DFT results

1. B6P5N, atomically thin sheet: MACE-MPA-0+D3(BJ) (machine-learned potential) (remark: doubtful: the cell and its end members may not have kept one structure) energy of mixing from BN and BP as such sheets 200.5 meV/atom
2. B4PN3, atomically thin sheet: GGA-PBE (remark: doubtful: the cell and its end members may not have kept one structure) energy of mixing from BN and BP as such sheets 371.9 meV/atom
3. B2PN, atomically thin sheet: PET-MAD-S 1.6 (machine-learned potential) (remark: doubtful: the cell and its end members may not have kept one structure) energy of mixing from BN and BP as such sheets 429.3 meV/atom